First-principles data

Compound  Case  Method  Remark  Ga 1s BE shift (initial state only) vs. mean Ga BE of the defect-free film [eV]  Initial-state Ga 1s core-level binding energy shift relative to the same atom in the defect-free structure [eV]
glassy InGaZnO4  Ga atom (bonded to 4 O; 3.90 Å from the defect) at an O vacancy holding one H (charge +1; as H on metal; the missing O was bonded to 2 Ga and 1 Zn; nearest metals Ga at 1.8 Å, Zn at 1.8 Å, Ga at 2.9 Å, Zn at 3.8 Å and Ga at 3.9 Å)  DFT (r2SCAN)  not checked against measurements; a learned potential made the glass; without the cell's charged background, about 0.2 eV higher per unit of positive charge; with the core hole its sign may differ  -0.04  -0.01
glassy Ga2O3  Ga atom (bonded to 4 O; 2.92 Å from the defect) at interstitial H (charge -1; as H on metal; nearest metals Ga at 1.5 Å, Ga at 2.9 Å, Ga at 2.9 Å, Ga at 3.0 Å and Ga at 3.3 Å)  DFT (r2SCAN)  not checked against measurements; a learned potential made the glass; usually not the lowest form at this charge; without the cell's charged background, about 0.2 eV higher per unit of positive charge; with the core hole its sign may differ  -0.05  -0.18
non-crystalline In–Ga–Zn oxide with [In]:[Ga]:[Zn] = 3:1:2  Ga atom (bonded to 4 O; 1.94 Å from the defect) at an O vacancy (charge +2; the missing O was bonded to 1 In, 1 Ga and 2 Zn; nearest metals Ga at 1.9 Å, In at 2.4 Å, Zn at 2.4 Å, Zn at 2.9 Å and Zn at 3.0 Å)  DFT (r2SCAN)  not checked against measurements; a learned potential made the glass; includes a lasting rearrangement of the glass; without the cell's charged background, about 0.2 eV higher per unit of positive charge; with the core hole its sign may differ  0.29  0.24
amorphous In-Ga-Zn oxide (In:Ga:Zn = 3:2:1)  Ga atom (bonded to 4 O; 3.10 Å from the defect) at an O vacancy holding one H (charge -1; as H on metal; the missing O was bonded to 2 In, 1 Ga and 1 Zn; nearest metals Ga at 2.1 Å, In at 2.1 Å, Zn at 2.4 Å, In at 2.5 Å and In at 3.6 Å)  DFT (r2SCAN)  not checked against measurements; a learned potential made the glass; metals trap two of the electrons, and in HSE06 such forms are almost never as stable as charge +1; includes a lasting rearrangement of the glass; without the cell's charged background, about 0.2 eV higher per unit of positive charge; with the core hole its sign may differ  -0.33  -0.22
non-crystalline In–Ga–Zn oxide with [In]:[Ga]:[Zn] = 2:1:1  Ga atom (bonded to 4 O; 3.04 Å from the defect) at an O vacancy (charge +2; the missing O was bonded to 1 In, 2 Ga and 1 Zn; nearest metals Ga at 2.1 Å, Ga at 2.2 Å, In at 2.7 Å, Ga at 3.0 Å and Zn at 3.1 Å)  DFT (r2SCAN)  not checked against measurements; a learned potential made the glass; includes a lasting rearrangement of the glass; without the cell's charged background, about 0.2 eV higher per unit of positive charge; with the core hole its sign may differ  -0.01  0.05
amorphous indium gallium oxide with an atomic In:Ga ratio of 1:5  Ga atom (with a share of the trapped electrons; neighbours O at 1.89, 1.91 and 2.02 Å; nearest metal Ga at 2.43 Å; 3.52 Å from the defect) at interstitial H (charge -1; as a hydroxyl; nearest metals Ga at 2.5 Å, In at 2.6 Å, Ga at 2.7 Å, Ga at 3.0 Å and Ga at 3.1 Å)  DFT (r2SCAN)  not checked against measurements; a learned potential made the glass; metals trap two of the electrons, and in HSE06 such forms are almost never as stable as charge +1; without the cell's charged background, about 0.2 eV higher per unit of positive charge; with the core hole its sign may differ  -0.27  -0.48
amorphous In-Ga-Zn oxide (In:Ga:Zn = 5:1:6)  Ga atom (bonded to 4 O; 3.57 Å from the defect) at an O vacancy holding one H (charge -1; as H on metal; the missing O was bonded to 2 In and 2 Zn; nearest metals Zn at 2.0 Å, Zn at 2.1 Å, In at 2.1 Å, In at 2.3 Å and In at 3.7 Å)  DFT (r2SCAN)  not checked against measurements; a learned potential made the glass; metals trap two of the electrons, and in HSE06 such forms are almost never as stable as charge +1; includes a lasting rearrangement of the glass; without the cell's charged background, about 0.2 eV higher per unit of positive charge; with the core hole its sign may differ  -0.16  -0.07
amorphous In-Ga-Zn oxide (In:Ga:Zn = 1:3:6)  Ga atom (bonded to 4 O; 3.52 Å from the defect) at an O vacancy holding two H (charge 0; as two H on metals; the missing O was bonded to 1 Ga and 3 Zn; nearest metals Zn at 2.0 Å, Zn at 2.1 Å, Ga at 2.6 Å, Zn at 2.8 Å and Zn at 3.3 Å)  DFT (r2SCAN)  not checked against measurements; a learned potential made the glass; with the core hole its sign may differ  0.26  0.10
amorphous gallium zinc oxide with an atomic Ga:Zn ratio of 5:1  Ga atom (bonded to 4 O; 3.91 Å from the defect) at an O vacancy holding one H (charge -1; as H on metal; the missing O was bonded to 3 Ga; nearest metals Ga at 1.5 Å, Ga at 1.7 Å, Ga at 2.1 Å, Ga at 3.2 Å and Ga at 3.4 Å)  DFT (r2SCAN)  not checked against measurements; a learned potential made the glass; metals trap two of the electrons, and in HSE06 such forms are almost never as stable as charge +1; without the cell's charged background, about 0.2 eV higher per unit of positive charge; with the core hole its sign may differ  0.03  0.30
non-crystalline In–Ga–Zn oxide with [In]:[Ga]:[Zn] = 2:3:1  Ga atom (bonded to 4 O; to 5 O without the defect; 3.57 Å from the defect) at interstitial H (charge -1; as H on metal; nearest metals Ga at 1.5 Å, Ga at 1.9 Å, Ga at 3.1 Å, Ga at 3.6 Å and In at 3.8 Å)  DFT (r2SCAN)  not checked against measurements; a learned potential made the glass; usually not the lowest form at this charge; includes a lasting rearrangement of the glass; without the cell's charged background, about 0.2 eV higher per unit of positive charge; with the core hole its sign may differ  -0.10  0.08
amorphous In-Ga oxide (In:Ga = 1:1)  Ga atom (bonded to 5 O; 3.98 Å from the defect) at interstitial H (charge +1; as a hydroxyl; nearest metals Ga at 2.4 Å, In at 2.7 Å, Ga at 3.0 Å, Ga at 3.0 Å and In at 3.1 Å)  DFT (r2SCAN)  not checked against measurements; a learned potential made the glass; without the cell's charged background, about 0.2 eV higher per unit of positive charge; with the core hole its sign may differ  -0.01  0.17
amorphous gallium zinc oxide with an atomic Ga:Zn ratio of 1:1  Ga atom (neighbours O at 1.84, 1.86, 1.89 and 1.97 Å; nearest metal Zn at 3.02 Å; 2.04 Å from the defect) at an O vacancy (charge +2; the missing O was bonded to 2 Ga and 1 Zn; nearest metals Ga at 1.9 Å, Ga at 2.0 Å, Zn at 2.2 Å, Zn at 3.1 Å and Ga at 3.2 Å)  DFT (r2SCAN)  not checked against measurements; a learned potential made the glass; without the cell's charged background, about 0.2 eV higher per unit of positive charge; with the core hole its sign may differ  0.83  0.92
non-crystalline In–Ga–Zn oxide with [In]:[Ga]:[Zn] = 1:3:2  Ga atom (bonded to 5 O; 3.46 Å from the defect) at interstitial H (charge -1; as H on metal; nearest metals Ga at 1.6 Å, Zn at 1.8 Å, Ga at 3.0 Å, Ga at 3.3 Å and Zn at 3.4 Å)  DFT (r2SCAN)  not checked against measurements; a learned potential made the glass; usually not the lowest form at this charge; without the cell's charged background, about 0.2 eV higher per unit of positive charge; with the core hole its sign may differ  -0.25  0.02
non-crystalline In–Ga–Zn oxide with [In]:[Ga]:[Zn] = 1:1:4  Ga atom (neighbours O at 1.87, 1.92, 1.94, 1.95 and 2.02 Å; nearest metal Zn at 2.99 Å; 2.47 Å from the defect) at interstitial H (charge +1; as a hydroxyl; nearest metals Ga at 2.5 Å, Zn at 2.5 Å, Zn at 2.6 Å, Zn at 2.7 Å and In at 2.8 Å)  DFT (r2SCAN)  not checked against measurements; a learned potential made the glass; without the cell's charged background, about 0.2 eV higher per unit of positive charge; with the core hole its sign may differ  0.19  0.23
non-crystalline In–Ga–Zn oxide with [In]:[Ga]:[Zn] = 2:1:2  Ga atom (bonded to 5 O; to 4 O without the defect; 2.40 Å from the defect) at interstitial H (charge -1; as a hydroxyl; nearest metals Ga at 2.4 Å, Zn at 2.4 Å, Zn at 2.6 Å, Zn at 2.7 Å and Zn at 2.9 Å)  DFT (r2SCAN)  not checked against measurements; a learned potential made the glass; metals trap two of the electrons, and in HSE06 such forms are almost never as stable as charge +1; includes a lasting rearrangement of the glass; without the cell's charged background, about 0.2 eV higher per unit of positive charge; with the core hole its sign may differ  -0.20  -0.12
non-crystalline In–Ga–Zn oxide with [In]:[Ga]:[Zn] = 1:2:1  Ga atom (bonded to 4 O; 2.39 Å from the defect) at interstitial H (charge +1; as a hydroxyl; nearest metals Zn at 2.4 Å, Ga at 2.4 Å, In at 2.4 Å, Ga at 2.8 Å and In at 2.8 Å)  DFT (r2SCAN)  not checked against measurements; a learned potential made the glass; without the cell's charged background, about 0.2 eV higher per unit of positive charge; with the core hole its sign may differ  0.41  0.23